the reaction Hf(NH3)I4* → Hf(NH3)I3* + I* on Hf/N-terminated HfN(100) by rev-vdW-DF2 => length of the breaking Hf-I bond in the transition state 3.94 Å, ν_imag of the transition state (magnitude, slab frozen) 28 cm-1, total net Bader charge of the adsorbed species in the TS geometry -0.98 e, change in forward activation energy on including zero-point energy -0.01 eV